With r2SCAN+rVV10, we obtain for Bi6GeTe10 in R-3m a mean Bader charge (Bi) of 0.77 e, a mean Bader charge (Ge) of 0.48 e and a mean Bader charge (Te) of -0.51 e.
Calculations on Mg4RhPd2 in Cmmm with r2SCAN yield a mean Bader charge (Mg) of 1.53 e, a mean Bader charge (Rh) of -2.09 e and a mean Bader charge (Pd) of -2.01 e.
Calculations on MgMnZrS₄ in Imma, No. 74 with r2SCAN yield a mean Bader charge (Mg) of 1.68 e, a mean Bader charge (Mn) of 1.31 e, a mean Bader charge (Zr) of 2.24 e and a mean Bader charge (S) of -1.31 e.
Calculations on Sr₄InSnN₂ in Amm2, No. 38 with r2SCAN+rVV10 yield a mean Bader charge (Sr) of 1.34 e, a mean Bader charge (In) of -0.57 e, a mean Bader charge (Sn) of -0.93 e and a mean Bader charge (N) of -1.94 e.
With r2SCAN, we obtain for Y₈PtSe₄S₃ in R3̄m, No. 166 a mean Bader charge (Y) of 1.75 e, a mean Bader charge (Pt) of -2.65 e, a mean Bader charge (Se) of -1.55 e and a mean Bader charge (S) of -1.71 e.
Calculations on Zr₃NiAl₂N in Fd3̄m, No. 227 with r2SCAN yield a mean Bader charge (Zr) of 1.35 e, a mean Bader charge (Ni) of -2.44 e, a mean Bader charge (Al) of 0.16 e and a mean Bader charge (N) of -1.94 e.
With r2SCAN+U, we obtain for Cs₂SrV₃F₁₂ in C2/m, No. 12 a mean Bader charge (Cs) of 0.94 e, a mean Bader charge (Sr) of 1.73 e, a mean Bader charge (V) of 1.96 e and a mean Bader charge (F) of -0.79 e.
With r2SCAN, we obtain for α-WB in I4₁/amd, No. 141 a mean Bader charge (W) of 0.82 e and a mean Bader charge (B) of -0.82 e.